- HfSiO<sub>4</sub> (I4<sub>1</sub>/amd, tetragonal), H<sub>i</sub> center, lowest-energy configuration for each charge state: DFT-r2SCAN (remark: not checked against measurements) lowest diagonal component of the elastic dipole tensor in its principal axes, for charge state +1 and a Fermi level at the valence band edge (positive if it swells the crystal) -0.4 eV, elastic dipole tensor, middle principal component, q = +1, E<sub>F</sub> at VBM, positive if the defect expands the lattice 2.4 eV, largest principal elastic dipole component, q = +1, Fermi level referenced to and set at the VBM (positive sign for lattice dilation) 5.9 eV
- B20 CoSi, Ni<sub>Co</sub> center: RPBE (remark: not checked against measurements) lowest principal elastic dipole moment (positive sign: defect expands the lattice) 0.6 eV, P<sub>2</sub>, elastic dipole tensor eigenvalue with P<sub>1</sub> ≤ P<sub>2</sub> ≤ P<sub>3</sub> (positive for expansion) 0.6 eV, P<sub>1</sub> (elastic dipole principal values ordered P<sub>1</sub> ≥ P<sub>2</sub> ≥ P<sub>3</sub>, positive for dilatation of the crystal) 1.5 eV